DFT results

isolated system of one neutral scandium atom and one neutral mercury atom, lowest-energy state found, separate α and β spatial orbitals by scalar-relativistic ωB97M-V (remark: unlike r2SCAN's) -> net number of unpaired electrons at 0.3 Å 1, net number of unpaired electrons at 2.2 Å 1, net number of unpaired electrons at 2.4 Å 1, net number of unpaired electrons at 2.6 Å 1
isolated system of one neutral gold atom and one neutral thallium atom, lowest-energy state found, separate α and β spatial orbitals by scalar-relativistic r2SCAN -> net number of unpaired electrons at 1.8 Å 0.00, net number of unpaired electrons at 2 Å 0.00, net number of unpaired electrons at 2.2 Å 0.00, net number of unpaired electrons at 2.4 Å 0.00
an isolated pair of neutral N and Ag atoms, lowest electronic state found, spin-unrestricted by scalar-relativistic r2SCAN -> net number of unpaired electrons at 0.15 Å 2, net number of unpaired electrons at 0.2 Å 2, net number of unpaired electrons at 0.25 Å 2, net number of unpaired electrons at 0.3 Å 2, net number of unpaired electrons at 0.35 Å 2, net number of unpaired electrons at 0.4 Å 2
an isolated pair of neutral S and As atoms, lowest electronic state found, spin-unrestricted by scalar-relativistic r2SCAN -> net number of unpaired electrons at 0.2 Å 1, net number of unpaired electrons at 0.25 Å 1, net number of unpaired electrons at 0.3 Å 1, net number of unpaired electrons at 0.35 Å 1, net number of unpaired electrons at 0.4 Å 3, net number of unpaired electrons at 0.45 Å 3
an isolated pair of neutral Ne and Ag atoms, lowest electronic state found, spin-unrestricted by scalar-relativistic r2SCAN -> net number of unpaired electrons at 0.5 Å 1, net number of unpaired electrons at 0.6 Å 1, net number of unpaired electrons at 0.7 Å 1, net number of unpaired electrons at 0.8 Å 1, net number of unpaired electrons at 0.9 Å 1, net number of unpaired electrons at 1 Å 1
isolated system of one neutral chlorine atom and one neutral thallium atom, lowest-energy state found, separate α and β spatial orbitals by scalar-relativistic r2SCAN -> net number of unpaired electrons at 0.7 Å 0.00, net number of unpaired electrons at 0.8 Å 0.00, net number of unpaired electrons at 0.9 Å 0.00, net number of unpaired electrons at 1 Å 0.00, net number of unpaired electrons at 1.1 Å 0.00, net number of unpaired electrons at 1.2 Å 0.00
isolated system of one neutral tin atom and one neutral hafnium atom, lowest-energy state found, separate α and β spatial orbitals by scalar-relativistic MP2 (remark: unlike r2SCAN's) -> net number of unpaired electrons at 1.4 Å 0.00, net number of unpaired electrons at 1.5 Å 0.00
isolated system of one neutral bromine atom and one neutral platinum atom, lowest-energy state found, separate α and β spatial orbitals by scalar-relativistic r2SCAN -> net number of unpaired electrons at 0.35 Å 1, net number of unpaired electrons at 0.4 Å 1, net number of unpaired electrons at 0.45 Å 1, net number of unpaired electrons at 0.5 Å 1, net number of unpaired electrons at 0.6 Å 1, net number of unpaired electrons at 0.7 Å 1
isolated system of one neutral selenium atom and one neutral tellurium atom, lowest-energy state found, separate α and β spatial orbitals by scalar-relativistic r2SCAN -> net number of unpaired electrons at 1.5 Å 2, net number of unpaired electrons at 1.6 Å 2, net number of unpaired electrons at 1.8 Å 2, net number of unpaired electrons at 2 Å 2, net number of unpaired electrons at 2.2 Å 2
free pair of neutral barium atoms, lowest-energy state found, separate α and β spatial orbitals by scalar-relativistic ωB97M-V (remark: unlike r2SCAN's) -> net number of unpaired electrons at 0.35 Å 2, net number of unpaired electrons at 0.4 Å 0.00, net number of unpaired electrons at 0.45 Å 0.00, net number of unpaired electrons at 0.7 Å 2, net number of unpaired electrons at 0.9 Å 0.00, net number of unpaired electrons at 1 Å 0.00
isolated system of one neutral argon atom and one neutral lanthanum atom, lowest-energy state found, separate α and β spatial orbitals by scalar-relativistic ωB97M-V (remark: unlike r2SCAN's) -> net number of unpaired electrons at 0.3 Å 3, net number of unpaired electrons at 0.35 Å 3, net number of unpaired electrons at 1.2 Å 3, net number of unpaired electrons at 3 Å 1, net number of unpaired electrons at 3.25 Å 1, net number of unpaired electrons at 3.5 Å 1
isolated system of one neutral calcium atom and one neutral cadmium atom, lowest-energy state found, separate α and β spatial orbitals by scalar-relativistic LDA (remark: unlike r2SCAN's) -> net number of unpaired electrons at 0.5 Å 2, net number of unpaired electrons at 2.4 Å 0.00
isolated system of one neutral tin atom and one neutral lead atom, lowest-energy state found, separate α and β spatial orbitals by scalar-relativistic r2SCAN -> net number of unpaired electrons at 1 Å 0.00, net number of unpaired electrons at 1.1 Å 0.00, net number of unpaired electrons at 1.2 Å 0.00, net number of unpaired electrons at 1.3 Å 0.00, net number of unpaired electrons at 1.4 Å 0.00, net number of unpaired electrons at 1.5 Å 0.00
isolated system of one neutral helium atom and one neutral zirconium atom, lowest-energy state found, separate α and β spatial orbitals by scalar-relativistic ωB97M-V (remark: unlike r2SCAN's) -> net number of unpaired electrons at 2 Å 2, net number of unpaired electrons at 2.2 Å 2, net number of unpaired electrons at 2.4 Å 2
an isolated pair of neutral In and Ta atoms, lowest electronic state found, spin-unrestricted by scalar-relativistic r2SCAN -> net number of unpaired electrons at 0.45 Å 2, net number of unpaired electrons at 0.5 Å 2, net number of unpaired electrons at 0.6 Å 2, net number of unpaired electrons at 0.7 Å 2, net number of unpaired electrons at 0.8 Å 2, net number of unpaired electrons at 0.9 Å 2
an isolated pair of neutral Pd and Ir atoms, lowest electronic state found, spin-unrestricted by scalar-relativistic Hartree-Fock (remark: unlike r2SCAN's) -> net number of unpaired electrons at 0.45 Å 1
isolated system of one neutral potassium atom and one neutral molybdenum atom, lowest-energy state found, separate α and β spatial orbitals by scalar-relativistic r2SCAN -> net number of unpaired electrons at 0.6 Å 1, net number of unpaired electrons at 0.7 Å 1, net number of unpaired electrons at 0.8 Å 1, net number of unpaired electrons at 0.9 Å 1, net number of unpaired electrons at 1 Å 3, net number of unpaired electrons at 1.1 Å 3
isolated system of one neutral selenium atom and one neutral iridium atom, lowest-energy state found, separate α and β spatial orbitals by scalar-relativistic r2SCAN -> net number of unpaired electrons at 0.35 Å 1, net number of unpaired electrons at 0.4 Å 1, net number of unpaired electrons at 0.45 Å 1, net number of unpaired electrons at 0.5 Å 1, net number of unpaired electrons at 0.6 Å 1, net number of unpaired electrons at 0.7 Å 1
an isolated pair of neutral P and Mn atoms, lowest electronic state found, spin-unrestricted by scalar-relativistic MP2 (remark: unlike r2SCAN's) -> net number of unpaired electrons at 1.1 Å 0.00, net number of unpaired electrons at 1.3 Å 0.00, net number of unpaired electrons at 1.4 Å 0.00, net number of unpaired electrons at 1.5 Å 2, net number of unpaired electrons at 1.6 Å 2
isolated system of one neutral oxygen atom and one neutral magnesium atom, lowest-energy state found, separate α and β spatial orbitals by scalar-relativistic r2SCAN -> net number of unpaired electrons at 0.35 Å 0.00, net number of unpaired electrons at 0.4 Å 0.00, net number of unpaired electrons at 0.45 Å 0.00, net number of unpaired electrons at 0.5 Å 0.00, net number of unpaired electrons at 0.6 Å 0.00, net number of unpaired electrons at 0.7 Å 0.00
isolated system of one neutral arsenic atom and one neutral cesium atom, lowest-energy state found, separate α and β spatial orbitals by scalar-relativistic PBE0 (remark: unlike r2SCAN's) -> net number of unpaired electrons at 0.45 Å 2
isolated system of one neutral cadmium atom and one neutral hafnium atom, lowest-energy state found, separate α and β spatial orbitals by scalar-relativistic r2SCAN -> net number of unpaired electrons at 0.9 Å 4, net number of unpaired electrons at 1 Å 4, net number of unpaired electrons at 1.1 Å 4, net number of unpaired electrons at 1.2 Å 4, net number of unpaired electrons at 1.3 Å 4, net number of unpaired electrons at 1.4 Å 4
isolated system of one neutral carbon atom and one neutral aluminum atom, lowest-energy state found, separate α and β spatial orbitals by scalar-relativistic PBE0 (remark: unlike r2SCAN's) -> net number of unpaired electrons at 1.5 Å 3
isolated system of one neutral krypton atom and one neutral iridium atom, lowest-energy state found, separate α and β spatial orbitals by scalar-relativistic Hartree-Fock (remark: unlike r2SCAN's) -> net number of unpaired electrons at 0.35 Å 1, net number of unpaired electrons at 2.2 Å 3